With PET-MAD-S 1.6 (machine-learned potential), we obtain for As2In4PSb in Pm, #6 a bulk modulus K of 54 GPa. With rev-vdW-DF2, we obtain for omega-phase niobium metal a min. optical phonon freq. at Γ (imag. as negative) of -171.6 cm-1. Calculations on GeO2Sn in Cm, #8 with rev-vdW-DF2 yield an average volume per atom of 17 A^3/atom. With r²SCAN, we obtain for GeS3Zn in R3m, #160 a DOS within ~0.2 eV of EF of 0.219 states/eV per atom. Calculations on N3Nb2Zr in Immm, #71 (biaxial ε∥ = -1%, (001) plane) with GGA-PBEsol yield a DOS within ~0.2 eV of EF of 0.362 states/eV per atom, an E(ε) − E(0) of 4.012 meV per atom and an average in-plane stress (tensile positive) of -5.715 GPa. Calculations on In2MgO6Zn2 in R3m, #160 with GGA-PBE yield an average volume per atom of 13 A^3/atom. Calculations on B2 MgPd (uniaxial strain ∥ [001]: +3%, transverse dimensions constant) with GGA-PBEsol (remark: without LO-TO splitting) yield a highest optical phonon frequency at Γ of 237 cm-1. Calculations on GeC5Si2 in Cm (-1% uniaxial strain along [100]) with GGA-PBE yield a calculated Eg (direct) of 1.773 eV. With PET-OMAD-S (machine-learned potential), we obtain for As4Cd2InV in I-4, #82 a min. optical phonon freq. at Γ (imag. as negative) of 40.50 cm-1. Calculations on calcium digermanide (CaGe2) in Cmmm, #65 with LDA (remark: doubtful) yield an average band velocity magnitude at EF of 7.561 10⁵ m/s. Calculations on GeHfN4Si in Cm, #8 with GGA-PBEsol yield an average volume per atom of 11 A^3/atom. With CHGNet 0.3.0 (machine-learned potential), we obtain for N3NbTiV in P3m1, #156 (biaxial ε∥ = +0.8%, (11-20) plane) an E(ε) − E(0) of 1.532 meV per atom and an average in-plane stress (tensile positive) of 3.229 GPa.